Calculated properties

compound & space group & method & longest Cd bond length in the first coordination shell [Å] \\
\hline
orthorhombic MgHg3CdSe5 & Imm2, orthorhombic & DFT-r2SCAN & 2.658 \\